crystal & case & functional & remark & result \\
\hline
process H2O2 + GeH2(OH)(GeH3) → H2O + GeH2(OOH)(GeH3) in the aqueous phase & purely implicit solvation in pure water, undissociated molecules at 1 M & ωB97M-V/SMD//B3LYP-D4 & checked against only a few measurements & ΔG_rxn at 25 °C 6.1 kJ mol⁻¹; electronic reaction energy ΔE -5.8 kJ mol⁻¹ \\
process H2O + Si(OH)3(OB(OH)2) → B(OH)3 + Si(OH)4 in the aqueous phase & purely implicit solvation in pure water, undissociated molecules at 1 M & PBE0-D3(BJ)/SMD//B3LYP-D4 & checked against only a few measurements & ΔG_rxn at 25 °C -11.5 kJ mol⁻¹ \\
the aqueous reaction HF + Si2H6 → SiH3F + SiH4 & undissociated molecules at 1 mol/L in pure water, no explicit solvent & ωB97M-V/C-PCM//B3LYP-D4 & checked against only a few measurements & ΔG_rxn at 25 °C -117.5 kJ mol⁻¹ \\
process HF + Nb(O)(OH)2(NHNb(O)(OH)2) → Nb(O)(OH)2(NH2) + Nb(O)F(OH)2 in the aqueous phase & purely implicit solvation in pure water, undissociated molecules at 1 M & PBE0-D3(BJ)/SMD//B3LYP-D4 & checked against only a few measurements; the continuum hydrates HF too weakly & ΔG_rxn at 25 °C -93.4 kJ mol⁻¹ \\
the aqueous reaction HOOCCOOH + Sn(OH)3(OIn(OH)2(H2O)) → In(OH)2(OC(O)(C(O)(OH)))(H2O) + Sn(OH)4 & undissociated molecules at 1 mol/L in pure water, no explicit solvent & ωB97M-V/C-PCM//B3LYP-D4 & checked against only a few measurements & ΔG_rxn at 25 °C -36.1 kJ mol⁻¹ \\
process NH3 + SiH(SiH3)3 → SiH(NH2)(SiH3)2 + SiH4 in the aqueous phase & purely implicit solvation in pure water, undissociated molecules at 1 M & ωB97M-V/C-PCM//B3LYP-D4 & checked against only a few measurements & ΔG_rxn at 25 °C -23.6 kJ mol⁻¹ \\
the aqueous reaction HF + W(O)2(OH)(OW(O)2(OH)) → W(O)2F(OH) + W(O)2(OH)2 & undissociated molecules at 1 mol/L in pure water, no explicit solvent & ωB97M-V/C-PCM//B3LYP-D4 & checked against only a few measurements & ΔG_rxn at 25 °C -11.5 kJ mol⁻¹ \\
process NH3 + Mo(O)2(OH)(OMo(O)2(OH)) → Mo(O)2(OH)(NH2) + Mo(O)2(OH)2 in the aqueous phase & purely implicit solvation in pure water, undissociated molecules at 1 M & ωB97M-V/C-PCM//B3LYP-D4 & checked against only a few measurements & ΔG_rxn at 25 °C 2.7 kJ mol⁻¹ \\
process NH3 + Si(OH)3(OSiF3) → SiF3(NH2) + Si(OH)4 in the aqueous phase & purely implicit solvation in pure water, undissociated molecules at 1 M & ωB97M-V/C-PCM//B3LYP-D4 & checked against only a few measurements & ΔG_rxn at 25 °C 38.2 kJ mol⁻¹ \\
the aqueous reaction HF + Ge(SiH3)2(OSiH3)2 → GeF(SiH3)(OSiH3)2 + SiH4 & undissociated molecules at 1 mol/L in pure water, no explicit solvent & DLPNO-CCSD(T)/CBS//B3LYP-D4 plus ωB97M-V/SMD solvation & checked against only a few measurements; the continuum hydrates HF too weakly & ΔG_rxn at 25 °C -59.7 kJ mol⁻¹ \\
process HF + GeH(OH)(SiH3)2 → H2 + GeF(OH)(SiH3)2 in the aqueous phase & purely implicit solvation in pure water, undissociated molecules at 1 M & r²SCAN-D4/SMD//B3LYP-D4 & checked against only a few measurements; the continuum hydrates HF too weakly & ΔG_rxn at 25 °C -52.6 kJ mol⁻¹ \\
conversion of Zn(OH)(OIn(OH)2(H2O))(H2O)2 into In(OH)3(H2O) and ZnCl(OH)(H2O)2 by reaction with HCl in water & purely implicit solvation in pure water, undissociated molecules at 1 M & PBE0-D3(BJ)/SMD//B3LYP-D4 & checked against only a few measurements & ΔG_rxn at 25 °C -44.6 kJ mol⁻¹ \\
process H2O + GaCl2(NH2)(H2O) → NH3 + GaCl2(OH)(H2O) in the aqueous phase & purely implicit solvation in pure water, undissociated molecules at 1 M & ωB97M-V/C-PCM//B3LYP-D4 & checked against only a few measurements & ΔG_rxn at 25 °C 51.3 kJ mol⁻¹ \\
process HF + GeHF(SiH3)2 → GeF2(SiH3)2 + H2 in the aqueous phase & purely implicit solvation in pure water, undissociated molecules at 1 M & PBE0-D3(BJ)/SMD//B3LYP-D4 & checked against only a few measurements; the continuum hydrates HF too weakly & ΔG_rxn at 25 °C -34.0 kJ mol⁻¹ \\
the aqueous reaction HF + SiF(OSiH3)3 → SiF2(OSiH3)2 + SiH3(OH) & undissociated molecules at 1 mol/L in pure water, no explicit solvent & r²SCAN-D4/SMD//B3LYP-D4 & checked against only a few measurements; the continuum hydrates HF too weakly & ΔG_rxn at 25 °C -26.6 kJ mol⁻¹ \\
the aqueous reaction H2O + SiF3(SiH2OH) → SiHF3 + SiH2(OH)2 & undissociated molecules at 1 mol/L in pure water, no explicit solvent & ωB97M-V/C-PCM//B3LYP-D4 & checked against only a few measurements & ΔG_rxn at 25 °C -132.9 kJ mol⁻¹ \\